DFT results

r2SCAN predicts that InAl11O17 [P63/mmc] has a Λ at κ_cum/κL = 0.5 (r2SCAN phonon BTE, 300 K) of 19.3 nm and a Γ_4ph/Γ_total of heat-carrying phonons at 300 K (r2SCAN, BTE) of 10.9 %.

r2SCAN predicts that Rh2Pt5 [C2/m] has a volume per atom of 15.0 Å³/atom.